Simulation summary

1. second intermediate in the aqueous cleavage of the Si-Si bond of Si(OH)3-SiH3 (a cluster model of silicon) by HO2⁻ (keeping its O-O bond), 3 further explicit waters, etchant at 1 mol/L, associative path; at this point: with the bond broken and a new group on the center: B3LYP-D4/C-PCM d(Si–Si) for the bond to the leaving group 4.134 angstrom